Relaxed structures from a DFT study of Si substituting for Al at the coincidence interface of Al-terminated θ-CuAl2(001) with Ta-terminated WC-type TaN(0001)

They can include metastable forms and reference structures, such as a clean host or a free molecule. Learned potentials proposed many of the starting structures, and made any amorphous part.

A slab (Al61Cu31N45SiTa60), relaxed in r2SCAN with the first 48 atoms held:
198
Lattice="6.0007 6.0007 0 -12.0015 6.0007 0 0 0 35.52" pbc="T T F"
N 1.68 2.054 13.746
N -9.531 5.256 13.701
N -1.928 5.659 13.749
N 5.671 6.046 13.747
N -4.745 6.469 13.737
N -7.523 7.259 13.728
N -5.535 9.249 13.729
N -1.137 2.862 13.8
N -3.934 3.651 13.75
N 3.668 4.057 13.757
N -6.737 4.447 13.77
N 0.883 4.844 13.791
N 2.879 6.842 13.792
N 0.071 7.654 13.776
N -2.721 8.462 13.771
Ta -2.366 4.076 15.233
Ta -5.137 4.861 15.187
Ta -7.973 5.676 15.172
Ta -0.339 6.023 15.22
Ta -10.721 6.429 15.155
Ta -3.154 6.846 15.186
Ta 1.687 8.048 15.224
Ta -8.712 8.436 15.191
Ta -3.969 9.682 15.174
Ta -6.727 10.421 15.196
Ta -1.525 1.22 15.271
Ta 0.488 3.234 15.269
Ta 2.478 5.23 15.32
Ta -5.948 7.657 15.251
Ta -1.124 8.832 15.311
Cu -6.841 4.748 17.242
Cu -3.059 8.53 17.239
Cu -9.945 7.494 17.337
Cu -5.804 11.642 17.342
Cu -2.603 2.602 17.419
Cu -0.912 4.29 17.423
Al -4.739 3.614 17.632
Al -9.335 5.018 17.601
Al -1.927 6.425 17.613
Al -4.758 6.456 17.589
Al 0.818 6.852 17.598
Al -8.035 9.699 17.561
Al -7.471 7.071 17.698
Al -5.394 9.16 17.7
Al -0.283 1.967 17.804
Al 1.44 4.119 17.8
Al 3.557 6.237 17.795
Al -1.16 8.836 18.72
Ta -1.534 1.257 6.513
Ta 0.467 3.257 6.513
Ta -2.331 4.054 6.514
Ta -5.13 4.853 6.507
Ta 2.467 5.257 6.514
Ta -7.932 5.655 6.5
Ta -0.331 6.055 6.515
Ta -10.735 6.457 6.503
Ta -3.13 6.854 6.507
Ta -5.932 7.655 6.5
Ta 1.67 8.055 6.515
Ta -8.734 8.458 6.504
Ta -1.129 8.854 6.508
Ta -3.931 9.655 6.5
Ta -6.734 10.458 6.504
N 1.665 2.059 7.98
N -1.133 2.856 7.989
N -3.932 3.654 7.987
N 3.666 4.059 7.981
N -6.732 4.454 7.979
N 0.868 4.856 7.99
N -9.534 5.257 7.973
N -1.931 5.655 7.987
N 5.665 6.059 7.98
N -4.732 6.455 7.978
N 2.868 6.856 7.99
N -7.534 7.257 7.973
N 0.069 7.655 7.988
N -2.731 8.455 7.979
N -5.534 9.258 7.973
Ta -1.528 1.251 9.416
Ta 0.472 3.252 9.415
Ta -2.326 4.05 9.414
Ta -5.126 4.849 9.405
Ta 2.473 5.251 9.417
Ta -7.927 5.65 9.396
Ta -0.326 6.05 9.416
Ta -10.729 6.452 9.399
Ta -3.126 6.85 9.405
Ta -5.927 7.651 9.397
Ta 1.674 8.05 9.416
Ta -8.729 8.452 9.401
Ta -1.125 8.849 9.409
Ta -3.926 9.65 9.396
Ta -6.729 10.452 9.401
N -9.531 5.253 10.846
N 1.668 2.058 10.859
N -1.13 2.853 10.879
N -3.93 3.651 10.87
N 3.667 4.057 10.863
N -6.73 4.449 10.861
N 0.871 4.853 10.88
N -1.928 5.653 10.87
N 5.666 6.056 10.86
N -4.731 6.454 10.858
N 2.871 6.853 10.88
N -7.53 7.255 10.851
N 0.07 7.653 10.875
N -2.726 8.454 10.861
N -5.531 9.254 10.851
Ta -1.529 1.252 12.337
Ta 0.471 3.251 12.336
Ta -2.327 4.05 12.325
Ta -5.129 4.849 12.31
Ta 2.473 5.251 12.34
Ta -7.926 5.649 12.295
Ta -0.324 6.051 12.329
Ta -10.73 6.453 12.293
Ta -3.126 6.852 12.31
Ta -5.928 7.652 12.303
Ta 1.673 8.048 12.33
Ta -8.728 8.453 12.305
Ta -1.126 8.85 12.333
Ta -3.925 9.65 12.295
Ta -6.73 10.452 12.306
Cu -9.145 8.408 19.304
Cu -6.732 10.838 19.298
Cu -3.776 1.972 19.362
Cu -6.321 5.256 19.448
Cu -0.331 5.456 19.384
Cu -3.553 7.99 19.455
Al -2.297 3.957 19.864
Al -10.632 6.307 19.864
Al -1.516 1.163 20.383
Al 0.515 3.2 20.395
Al -7.404 7.207 20.642
Al -5.471 9.145 20.631
Al -2.695 10.328 20.582
Al -5.526 3.14 20.738
Al 3.359 4.325 20.66
Al -4.254 5.951 20.683
Al 1.504 6.154 20.788
Al -1.467 7.221 20.78
Cu -9.531 8.1 21.606
Cu -6.437 11.229 21.616
Cu -3.47 2.204 21.757
Cu -6.522 5.186 21.814
Cu -0.554 5.158 21.79
Cu -3.523 8.166 21.853
Al 0.408 1.278 22.726
Al -7.457 9.159 22.81
Al -4.401 4.237 22.882
Al 1.512 4.187 22.879
Al -8.619 6.077 22.921
Al 3.455 6.152 22.892
Al -1.543 9.16 22.925
Al -1.486 3.166 22.967
Al -2.551 6.143 23.007
Al -5.553 7.24 22.998
Al 0.406 7.229 23.101
Al -4.528 10.133 23.075
Cu -9.482 8.178 24.014
Cu -6.547 11.241 24.032
Cu -3.53 2.202 24.18
Cu -6.441 5.12 24.186
Cu -0.517 5.166 24.295
Cu -3.52 8.139 24.414
Cu -6.002 8.964 24.904
Al 0.55 3.063 25.129
Al -10.599 6.3 25.081
Al -1.463 1.181 25.237
Al 3.57 4.126 25.244
Al -7.645 7.048 25.274
Al -2.74 10.365 25.274
Al 1.628 6.04 25.37
Al -0.758 8.473 25.449
Al -4.477 4.179 25.54
Cu -2.024 3.661 25.622
Al -2.424 6.262 25.691
Al -5.083 6.892 26.082
Cu -6.605 4.972 26.55
Cu -6.323 11.185 26.576
Cu -3.565 2.058 26.673
Cu -9.391 7.938 26.73
Cu -4.496 9.24 26.869
Al -0.43 4.821 27.007
Al 0.257 1.665 27.404
Al -7.006 8.956 27.356
Al 2.055 4.097 27.501
Al -10.099 5.562 27.617
Al 3.784 6.168 27.685
Al -5.476 3.116 27.939
Al -3.137 4.848 27.94
Al -2.217 9.683 27.913
Al 1.207 6.521 28.147
Al -7.756 6.57 28.14
Al -1.323 7.117 28.077
Si -1.789 2.81 28.167
Al -3.876 7.478 28.471
Al -5.576 5.504 28.957

A slab (Al61Cu31N45SiTa60), relaxed in r2SCAN with the first 48 atoms held:
198
Lattice="6.0007 6.0007 0 -12.0015 6.0007 0 0 0 35.52" pbc="T T F"
N 1.68 2.054 13.746
N -9.531 5.256 13.701
N -1.928 5.659 13.749
N 5.671 6.046 13.747
N -4.745 6.469 13.737
N -7.523 7.259 13.728
N -5.535 9.249 13.729
N -1.137 2.862 13.8
N -3.934 3.651 13.75
N 3.668 4.057 13.757
N -6.737 4.447 13.77
N 0.883 4.844 13.791
N 2.879 6.842 13.792
N 0.071 7.654 13.776
N -2.721 8.462 13.771
Ta -2.366 4.076 15.233
Ta -5.137 4.861 15.187
Ta -7.973 5.676 15.172
Ta -0.339 6.023 15.22
Ta -10.721 6.429 15.155
Ta -3.154 6.846 15.186
Ta 1.687 8.048 15.224
Ta -8.712 8.436 15.191
Ta -3.969 9.682 15.174
Ta -6.727 10.421 15.196
Ta -1.525 1.22 15.271
Ta 0.488 3.234 15.269
Ta 2.478 5.23 15.32
Ta -5.948 7.657 15.251
Ta -1.124 8.832 15.311
Cu -6.841 4.748 17.242
Cu -3.059 8.53 17.239
Cu -9.945 7.494 17.337
Cu -5.804 11.642 17.342
Cu -2.603 2.602 17.419
Cu -0.912 4.29 17.423
Al -4.739 3.614 17.632
Al -9.335 5.018 17.601
Al -1.927 6.425 17.613
Al -4.758 6.456 17.589
Al 0.818 6.852 17.598
Al -8.035 9.699 17.561
Al -7.471 7.071 17.698
Al -5.394 9.16 17.7
Al -0.283 1.967 17.804
Al 1.44 4.119 17.8
Al 3.557 6.237 17.795
Al -1.16 8.836 18.72
Ta -1.534 1.257 6.514
Ta 0.467 3.257 6.514
Ta -2.331 4.054 6.514
Ta -5.13 4.853 6.507
Ta 2.467 5.257 6.514
Ta -7.932 5.655 6.5
Ta -0.33 6.055 6.515
Ta -10.735 6.457 6.503
Ta -3.13 6.854 6.507
Ta -5.932 7.655 6.5
Ta 1.67 8.055 6.515
Ta -8.734 8.458 6.504
Ta -1.129 8.854 6.508
Ta -3.931 9.655 6.5
Ta -6.734 10.458 6.504
N 1.665 2.059 7.98
N -1.133 2.856 7.99
N -3.932 3.654 7.987
N 3.666 4.059 7.981
N -6.732 4.454 7.979
N 0.868 4.856 7.99
N -9.534 5.257 7.973
N -1.931 5.655 7.987
N 5.665 6.059 7.98
N -4.732 6.455 7.978
N 2.868 6.856 7.99
N -7.534 7.257 7.973
N 0.069 7.655 7.988
N -2.731 8.455 7.979
N -5.534 9.258 7.974
Ta -1.528 1.251 9.416
Ta 0.472 3.252 9.416
Ta -2.326 4.049 9.415
Ta -5.126 4.849 9.405
Ta 2.473 5.251 9.417
Ta -7.927 5.65 9.396
Ta -0.326 6.05 9.416
Ta -10.729 6.452 9.399
Ta -3.126 6.85 9.405
Ta -5.927 7.651 9.397
Ta 1.674 8.05 9.416
Ta -8.729 8.452 9.401
Ta -1.125 8.849 9.409
Ta -3.927 9.65 9.396
Ta -6.729 10.452 9.401
N -9.531 5.253 10.846
N 1.668 2.058 10.859
N -1.13 2.853 10.879
N -3.93 3.651 10.87
N 3.667 4.057 10.863
N -6.73 4.449 10.861
N 0.871 4.853 10.88
N -1.928 5.653 10.87
N 5.666 6.056 10.86
N -4.731 6.454 10.858
N 2.87 6.853 10.881
N -7.53 7.255 10.851
N 0.07 7.653 10.875
N -2.726 8.454 10.862
N -5.531 9.254 10.851
Ta -1.528 1.252 12.337
Ta 0.471 3.251 12.337
Ta -2.327 4.05 12.325
Ta -5.129 4.849 12.311
Ta 2.473 5.251 12.34
Ta -7.926 5.649 12.295
Ta -0.324 6.051 12.329
Ta -10.73 6.453 12.294
Ta -3.126 6.852 12.311
Ta -5.928 7.652 12.303
Ta 1.673 8.048 12.33
Ta -8.728 8.453 12.305
Ta -1.126 8.85 12.333
Ta -3.925 9.65 12.296
Ta -6.73 10.452 12.306
Cu -9.14 8.402 19.315
Cu -6.73 10.846 19.309
Cu -3.762 1.962 19.357
Cu -6.294 5.253 19.437
Cu -0.333 5.436 19.393
Cu -3.543 7.993 19.45
Al -2.291 3.946 19.886
Al -10.623 6.308 19.874
Al -1.495 1.154 20.386
Al 0.531 3.194 20.413
Al -7.376 7.207 20.642
Al -5.455 9.15 20.633
Al -2.673 10.323 20.596
Al -5.515 3.114 20.723
Al 3.391 4.298 20.701
Al -4.234 5.955 20.672
Al 1.544 6.115 20.746
Al -1.476 7.186 20.773
Cu -9.512 8.094 21.63
Cu -6.414 11.234 21.637
Cu -3.43 2.189 21.747
Cu -0.536 5.147 21.82
Cu -6.484 5.174 21.801
Cu -3.504 8.141 21.849
Al 0.422 1.291 22.768
Al -4.366 4.221 22.836
Al -7.432 9.163 22.837
Al 1.532 4.184 22.93
Al -8.571 6.079 22.894
Al 3.487 6.162 22.93
Al -1.475 9.116 22.882
Al -1.466 3.178 23.025
Al -5.545 7.226 22.984
Al 0.48 7.181 22.983
Al -4.5 10.143 23.043
Al -2.541 6.131 23.102
Cu -9.461 8.178 24.037
Cu -6.5 11.258 24.061
Cu -3.545 2.219 24.205
Cu -6.375 5.094 24.199
Cu -0.45 5.225 24.342
Cu -3.541 8.132 24.36
Cu -5.961 8.957 24.907
Al -10.477 6.228 25.075
Al -2.606 10.287 25.122
Al -0.193 8.495 25.23
Al -1.435 1.192 25.298
Al 0.593 3.052 25.276
Al 3.642 4.097 25.305
Al -7.625 6.987 25.282
Al 1.73 6.032 25.384
Al -4.266 4.359 25.471
Cu -1.927 3.672 25.601
Al -2.265 6.521 25.827
Al -5.079 6.846 26.032
Cu -6.537 4.874 26.597
Cu -6.107 11.039 26.572
Cu -3.587 2.096 26.705
Cu -9.323 7.968 26.664
Cu -4.363 9.052 26.831
Al -0.347 5.004 26.937
Al -1.975 8.913 27.32
Al -6.915 8.917 27.381
Al 0.491 1.293 27.504
Al -9.654 5.311 27.474
Al 1.995 4.021 27.564
Al 3.887 5.951 27.623
Al -3.013 4.736 27.879
Al -1.529 2.667 28.05
Al -5.434 3.051 28.044
Al -7.57 6.598 28.22
Al 1.363 6.505 28.298
Al -3.804 7.284 28.487
Al -1.226 6.813 28.73
Si -5.434 5.404 28.753

A slab (Al61Cu31N45SiTa60), relaxed in r2SCAN with the first 48 atoms held:
198
Lattice="6.0007 6.0007 0 -12.0015 6.0007 0 0 0 35.52" pbc="T T F"
N 1.68 2.054 13.746
N -9.531 5.256 13.701
N -1.928 5.659 13.749
N 5.671 6.046 13.747
N -4.745 6.469 13.737
N -7.523 7.259 13.728
N -5.535 9.249 13.729
N -1.137 2.862 13.8
N -3.934 3.651 13.75
N 3.668 4.057 13.757
N -6.737 4.447 13.77
N 0.883 4.844 13.791
N 2.879 6.842 13.792
N 0.071 7.654 13.776
N -2.721 8.462 13.771
Ta -2.366 4.076 15.233
Ta -5.137 4.861 15.187
Ta -7.973 5.676 15.172
Ta -0.339 6.023 15.22
Ta -10.721 6.429 15.155
Ta -3.154 6.846 15.186
Ta 1.687 8.048 15.224
Ta -8.712 8.436 15.191
Ta -3.969 9.682 15.174
Ta -6.727 10.421 15.196
Ta -1.525 1.22 15.271
Ta 0.488 3.234 15.269
Ta 2.478 5.23 15.32
Ta -5.948 7.657 15.251
Ta -1.124 8.832 15.311
Cu -6.841 4.748 17.242
Cu -3.059 8.53 17.239
Cu -9.945 7.494 17.337
Cu -5.804 11.642 17.342
Cu -2.603 2.602 17.419
Cu -0.912 4.29 17.423
Al -4.739 3.614 17.632
Al -9.335 5.018 17.601
Al -1.927 6.425 17.613
Al -4.758 6.456 17.589
Al 0.818 6.852 17.598
Al -8.035 9.699 17.561
Al -7.471 7.071 17.698
Al -5.394 9.16 17.7
Al -0.283 1.967 17.804
Al 1.44 4.119 17.8
Al 3.557 6.237 17.795
Al -1.16 8.836 18.72
Ta -1.534 1.257 6.513
Ta 0.467 3.257 6.513
Ta -2.331 4.054 6.514
Ta -5.13 4.853 6.507
Ta 2.467 5.257 6.514
Ta -7.932 5.655 6.5
Ta -0.331 6.055 6.515
Ta -10.735 6.458 6.503
Ta -3.13 6.854 6.507
Ta -5.932 7.655 6.5
Ta 1.669 8.055 6.515
Ta -8.734 8.458 6.504
Ta -1.129 8.854 6.508
Ta -3.931 9.655 6.5
Ta -6.734 10.458 6.504
N 1.665 2.059 7.98
N -1.133 2.856 7.989
N -3.932 3.654 7.987
N 3.665 4.059 7.981
N -6.732 4.454 7.979
N 0.868 4.856 7.99
N -9.534 5.257 7.973
N -1.931 5.655 7.987
N 5.665 6.059 7.98
N -4.732 6.455 7.978
N 2.868 6.856 7.99
N -7.534 7.257 7.973
N 0.069 7.655 7.988
N -2.731 8.455 7.979
N -5.534 9.258 7.973
Ta -1.528 1.251 9.416
Ta 0.472 3.252 9.415
Ta -2.326 4.05 9.414
Ta -5.126 4.849 9.405
Ta 2.473 5.251 9.417
Ta -7.927 5.65 9.396
Ta -0.326 6.05 9.416
Ta -10.729 6.452 9.399
Ta -3.125 6.85 9.405
Ta -5.927 7.651 9.397
Ta 1.674 8.05 9.416
Ta -8.729 8.452 9.401
Ta -1.125 8.849 9.409
Ta -3.926 9.65 9.396
Ta -6.729 10.452 9.401
N -9.531 5.253 10.846
N 1.668 2.058 10.859
N -1.13 2.853 10.879
N -3.93 3.651 10.87
N 3.667 4.057 10.863
N -6.73 4.449 10.861
N 0.871 4.853 10.88
N -1.928 5.653 10.87
N 5.666 6.056 10.86
N -4.731 6.454 10.858
N 2.871 6.853 10.88
N -7.53 7.255 10.851
N 0.07 7.653 10.875
N -2.726 8.454 10.861
N -5.531 9.254 10.851
Ta -1.528 1.252 12.337
Ta 0.471 3.251 12.336
Ta -2.327 4.05 12.325
Ta -5.129 4.849 12.31
Ta 2.473 5.251 12.34
Ta -7.926 5.649 12.295
Ta -0.324 6.051 12.329
Ta -10.73 6.453 12.293
Ta -3.126 6.852 12.31
Ta -5.928 7.652 12.303
Ta 1.673 8.048 12.329
Ta -8.728 8.453 12.305
Ta -1.126 8.85 12.333
Ta -3.925 9.65 12.295
Ta -6.73 10.452 12.306
Cu -3.775 1.979 19.346
Cu -9.138 8.392 19.318
Cu -6.726 10.837 19.3
Cu -0.327 5.449 19.362
Cu -6.353 5.247 19.463
Cu -3.552 7.989 19.456
Al -2.297 3.96 19.871
Al -10.62 6.295 19.892
Al -1.503 1.151 20.372
Al 0.531 3.174 20.392
Al -5.469 9.143 20.634
Al -2.685 10.323 20.63
Al -5.532 3.136 20.728
Al 3.386 4.301 20.677
Al -4.276 5.947 20.672
Al 1.53 6.127 20.731
Al -7.398 7.19 20.672
Al -1.455 7.218 20.763
Cu -9.509 8.092 21.637
Cu -6.42 11.221 21.627
Cu -3.468 2.193 21.716
Cu -0.542 5.123 21.732
Cu -3.512 8.157 21.848
Cu -6.523 5.157 21.851
Al 0.443 1.252 22.753
Al -7.454 9.161 22.836
Al -1.46 3.13 22.902
Al -4.41 4.223 22.876
Al 1.529 4.174 22.882
Al -2.551 6.097 22.931
Al 3.469 6.14 22.875
Al -8.582 6.064 22.978
Al -5.566 7.225 22.996
Al 0.422 7.179 23.012
Al -1.519 9.099 23.012
Al -4.501 10.146 23.072
Cu -6.529 11.241 24.047
Cu -3.539 2.204 24.097
Cu -9.467 8.169 24.058
Cu -6.396 5.071 24.249
Cu -0.49 5.146 24.219
Cu -3.578 8.15 24.347
Cu -5.993 8.956 24.907
Al -10.514 6.225 25.099
Al -1.482 1.175 25.233
Al 0.542 3.045 25.151
Al 3.592 4.114 25.306
Al 1.629 5.987 25.295
Al -7.604 7.027 25.346
Al -2.563 10.265 25.335
Cu -1.971 3.623 25.497
Al -2.297 6.384 25.509
Al -0.197 8.462 25.504
Al -4.294 4.396 25.56
Al -4.965 7.007 26.206
Cu -3.712 2.072 26.473
Cu -6.299 11.209 26.572
Cu -6.459 5.014 26.657
Cu -9.414 8.002 26.733
Cu -4.388 9.364 26.799
Al -0.498 4.882 26.965
Al -6.912 8.981 27.358
Al 0.189 1.673 27.477
Al 1.939 4.164 27.547
Al 3.732 6.158 27.631
Al -10.094 5.634 27.679
Si -1.318 7.267 27.689
Al -3.032 5.29 27.919
Al -2.091 9.821 28.045
Al -2.048 2.882 28.108
Al 1.106 6.691 28.06
Al -5.109 3.364 28.165
Al -7.757 6.645 28.171
Al -3.692 7.832 28.628
Al -5.453 5.853 29

A slab (Al61Cu31N45SiTa60), relaxed in r2SCAN with the first 48 atoms held:
198
Lattice="6.0007 6.0007 0 -12.0015 6.0007 0 0 0 35.52" pbc="T T F"
N 1.68 2.054 13.746
N -9.531 5.256 13.701
N -1.928 5.659 13.749
N 5.671 6.046 13.747
N -4.745 6.469 13.737
N -7.523 7.259 13.728
N -5.535 9.249 13.729
N -1.137 2.862 13.8
N -3.934 3.651 13.75
N 3.668 4.057 13.757
N -6.737 4.447 13.77
N 0.883 4.844 13.791
N 2.879 6.842 13.792
N 0.071 7.654 13.776
N -2.721 8.462 13.771
Ta -2.366 4.076 15.233
Ta -5.137 4.861 15.187
Ta -7.973 5.676 15.172
Ta -0.339 6.023 15.22
Ta -10.721 6.429 15.155
Ta -3.154 6.846 15.186
Ta 1.687 8.048 15.224
Ta -8.712 8.436 15.191
Ta -3.969 9.682 15.174
Ta -6.727 10.421 15.196
Ta -1.525 1.22 15.271
Ta 0.488 3.234 15.269
Ta 2.478 5.23 15.32
Ta -5.948 7.657 15.251
Ta -1.124 8.832 15.311
Cu -6.841 4.748 17.242
Cu -3.059 8.53 17.239
Cu -9.945 7.494 17.337
Cu -5.804 11.642 17.342
Cu -2.603 2.602 17.419
Cu -0.912 4.29 17.423
Al -4.739 3.614 17.632
Al -9.335 5.018 17.601
Al -1.927 6.425 17.613
Al -4.758 6.456 17.589
Al 0.818 6.852 17.598
Al -8.035 9.699 17.561
Al -7.471 7.071 17.698
Al -5.394 9.16 17.7
Al -0.283 1.967 17.804
Al 1.44 4.119 17.8
Al 3.557 6.237 17.795
Al -1.16 8.836 18.72
Ta -1.534 1.257 6.514
Ta 0.467 3.257 6.513
Ta -2.331 4.054 6.514
Ta -5.13 4.853 6.507
Ta 2.467 5.257 6.514
Ta -7.932 5.655 6.5
Ta -0.331 6.055 6.515
Ta -10.735 6.458 6.503
Ta -3.13 6.854 6.507
Ta -5.932 7.655 6.5
Ta 1.669 8.055 6.515
Ta -8.734 8.458 6.504
Ta -1.129 8.854 6.508
Ta -3.931 9.655 6.5
Ta -6.734 10.458 6.504
N 1.665 2.059 7.98
N -1.133 2.856 7.989
N -3.932 3.654 7.987
N 3.665 4.059 7.981
N -6.732 4.454 7.979
N 0.868 4.856 7.99
N -9.534 5.257 7.973
N -1.931 5.655 7.987
N 5.665 6.059 7.98
N -4.732 6.455 7.978
N 2.868 6.856 7.99
N -7.534 7.258 7.973
N 0.069 7.655 7.988
N -2.731 8.455 7.979
N -5.534 9.258 7.973
Ta -1.528 1.251 9.416
Ta 0.472 3.252 9.416
Ta -2.326 4.05 9.414
Ta -5.126 4.849 9.405
Ta 2.473 5.251 9.417
Ta -7.927 5.65 9.396
Ta -0.326 6.05 9.416
Ta -10.729 6.452 9.399
Ta -3.126 6.85 9.405
Ta -5.927 7.651 9.397
Ta 1.674 8.05 9.416
Ta -8.729 8.452 9.401
Ta -1.125 8.849 9.409
Ta -3.926 9.65 9.396
Ta -6.729 10.452 9.401
N -9.531 5.253 10.846
N 1.668 2.058 10.859
N -1.13 2.853 10.879
N -3.93 3.651 10.87
N 3.667 4.057 10.863
N -6.73 4.449 10.861
N 0.871 4.853 10.88
N -1.928 5.653 10.87
N 5.666 6.056 10.86
N -4.731 6.454 10.858
N 2.871 6.853 10.88
N -7.53 7.255 10.851
N 0.07 7.653 10.875
N -2.726 8.454 10.862
N -5.531 9.254 10.851
Ta -1.528 1.252 12.337
Ta 0.471 3.251 12.337
Ta -2.327 4.05 12.325
Ta -5.129 4.849 12.31
Ta 2.473 5.251 12.34
Ta -7.926 5.649 12.295
Ta -0.324 6.051 12.329
Ta -10.73 6.453 12.293
Ta -3.126 6.852 12.31
Ta -5.928 7.652 12.303
Ta 1.673 8.048 12.329
Ta -8.728 8.453 12.305
Ta -1.126 8.85 12.333
Ta -3.925 9.65 12.295
Ta -6.73 10.452 12.305
Cu -3.772 1.964 19.348
Cu -9.141 8.397 19.315
Cu -6.737 10.838 19.301
Cu -6.315 5.255 19.447
Cu -0.325 5.447 19.371
Cu -3.539 7.995 19.46
Al -2.281 3.942 19.868
Al -10.621 6.296 19.887
Al -1.5 1.146 20.371
Al 0.53 3.178 20.402
Al -5.454 9.155 20.629
Al -2.672 10.33 20.62
Al -5.526 3.125 20.726
Al 3.375 4.299 20.686
Al -4.235 5.952 20.67
Al -7.387 7.203 20.652
Al 1.527 6.124 20.751
Al -1.46 7.204 20.774
Cu -9.514 8.086 21.63
Cu -6.429 11.22 21.626
Cu -3.452 2.192 21.717
Cu -0.547 5.128 21.759
Cu -6.498 5.173 21.817
Cu -3.499 8.159 21.854
Al 0.433 1.254 22.751
Al -4.377 4.24 22.834
Al -7.447 9.145 22.826
Al -1.454 3.145 22.948
Al 1.526 4.175 22.906
Al -8.573 6.068 22.945
Al 3.471 6.144 22.884
Al -2.534 6.128 23.043
Al -5.544 7.234 22.982
Al 0.427 7.174 23.022
Al -1.488 9.116 22.976
Al -4.493 10.16 23.051
Cu -9.475 8.157 24.045
Cu -6.531 11.236 24.039
Cu -3.524 2.232 24.095
Cu -6.37 5.094 24.199
Cu -0.489 5.147 24.27
Cu -3.537 8.172 24.345
Cu -5.958 8.96 24.886
Al -10.527 6.215 25.088
Al 0.534 3.017 25.168
Al -1.523 1.129 25.294
Al 3.632 4.036 25.32
Al -8.521 4.3 25.266
Al 1.654 5.953 25.315
Al -7.594 7.046 25.312
Al -4.219 4.428 25.495
Al -0.167 8.531 25.477
Cu -1.923 3.616 25.637
Al -2.163 6.542 25.667
Al -4.954 6.979 26.102
Cu -3.725 2.055 26.424
Cu -6.254 11.105 26.547
Cu -6.406 5.027 26.587
Cu -9.423 7.936 26.738
Cu -4.279 9.297 26.73
Al -0.366 4.879 27.034
Si 1.931 4.082 27.333
Al -6.783 8.894 27.376
Al 0.165 1.579 27.486
Al -10.067 5.574 27.649
Al 3.821 5.874 27.698
Al -2.899 5.117 27.918
Al -2.042 9.786 27.919
Al -5.119 3.298 28.08
Al -7.725 6.592 28.135
Al -1.063 7.263 28.08
Al -2.126 2.626 28.21
Al 1.432 6.625 28.213
Al -3.647 7.656 28.456
Al -5.411 5.757 28.913
